Calculated properties

formula & symmetry & case & method & remark & result \\
\hline
Rh/graphene (single adatom) & - & - & r2SCAN+rVV10 & - & shortest interatomic distance to C at the top of the lowest hopping barrier 2.11 Å; height h at the TS of the most favorable hop, above the top atom of the clean surface 2.12 Å; Bader charge at the transition state for the most favourable hop 0.27 e; magnitude of the adatom's Hirshfeld magnetic moment (spin only) at the easiest hop's transition state 0.95 Bohr magnetons \\
AlH3Cl adsorbed on Al/Sc-terminated Al3Sc(111) & - & - & r2SCAN+rVV10//rev-vdW-DF2 & the same calculation in rev-vdW-DF2 missed its lab check; some starts fell apart, so it may be short-lived & reaction energy of formation from solid aluminum, gaseous HCl and gaseous H2 -1.92 eV \\
gas-phase reaction Zr(NMe2)3(OSiH3) → Zr(NMe2)3 + OSiH3 & - & - & a collision-limit estimate on ωB97M(2)//PBE0-D3(BJ) & not checked against measurements & log10 of an upper bound on the high-pressure rate constant in s⁻¹ at 200 °C -44.4; log10 of an upper bound on the high-pressure rate constant in s⁻¹ at 300 °C -33.4; log10 of an upper bound on the high-pressure rate constant in s⁻¹ at 400 °C -25.6 \\
AlH3(N(CH3)3) adsorbed on Al/Ni-terminated NiAl(110) & - & - & RPBE//rev-vdW-DF2 & the same calculation in rev-vdW-DF2 missed its lab check on binding energies & Gibbs free energy change on adsorption (harmonic) at 200 °C and 10 Pa 0.25 eV; Gibbs free energy change on adsorption (harmonic) at 300 °C and 10 Pa 0.51 eV; Gibbs free energy change on adsorption (harmonic) at 400 °C and 10 Pa 0.77 eV \\
the reaction CH2CHCH* → CH2CHC* + H* on Ru(0001) & - & - & r2SCAN+rVV10//rev-vdW-DF2 & not checked against measurements & ΔrE for separately adsorbed species -0.40 eV \\
clean Mo(110) & - & one impact of a neutral 15 eV Ar atom, at normal incidence, aiming point 0.1 Å from the center of the largest gap between surface atoms, line of incidence 1.56 and 1.72 Å from two surface Mo atoms, substrate at 0 K, depths relative to the highest substrate atom, positive into the substrate & r2SCAN molecular dynamics & one trajectory, not a mean & instantaneous projectile kinetic energy (t = 1.3 fs) 15.03 eV; instantaneous projectile kinetic energy (t = 8.9 fs) 14.99 eV; instantaneous projectile kinetic energy (t = 16.6 fs) 14.63 eV; instantaneous projectile kinetic energy (t = 24.4 fs) 13.48 eV; instantaneous projectile kinetic energy (t = 32.9 fs) 9.86 eV; instantaneous projectile kinetic energy (t = 41.6 fs) 3.34 eV \\
gaseous IrOF4⁺ & - & singlet, cation of: tetrafluorooxoiridium & PBE0-D3(BJ)//ωB97X-D3(BJ) & - & electronic energy of the triplet state with respect to the singlet state 0.42 eV \\
diamond cubic Si & Fd-3m & N on Si's site next to a vacancy of Si, in its lowest form at each charge & HSE06 & it may have changed its form & thermodynamic transition level +1/0 above the valence band edge for -2% biaxial strain on (001), in the most stable defect orientation 0.002 eV; CTL (+1/0) from the valence band edge at -1% strain, [110] uniaxial loading, most favourable orientation 0.073 eV \\
AlAs & F-43m & antiphase boundary on (110), after sliding sideways from the ideal structure & HSE06 on r2SCAN geometries & not checked against measurements & planar fault energy 927 mJ/m² \\
a-Al2O3 (7.2 OH/nm²) & - & C atom (bonded to 3 H and N; one of 6 alike) of intact adsorbed SiH(NMe2)3, adsorbate coverage of 0.90 per nm² & HSE06 ΔSCF on r2SCAN+rVV10 geometries & its lab check passed, but had no case like this; one small patch, and a learned potential made the glass; the surface is metastable, as it has a lower form & C 1s binding energy (referenced to the vacuum level of the adsorbate-free surface, calibrated to one measured line) 291.36 eV \\
gas-phase dissociative ionization e⁻ + NHtBu → tBu⁺ + NH + 2 e⁻ & - & parent molecule: tert-butylaminyl radical & PBE0-D3(BJ)//ωB97X-D3(BJ) & not checked against measurements & thermochemical reaction threshold ΔE(0 K) 9.94 eV \\
δ-Ni2Al3 & - & - & LAK & not checked against measurements & Fermi surface area (both spin channels included) 20.8 Å⁻²; ⟨vF⟩ 8.40 ×10⁵ m/s; g(EF), electronic density of states per atom at the Fermi level 0.217 states/(eV atom) \\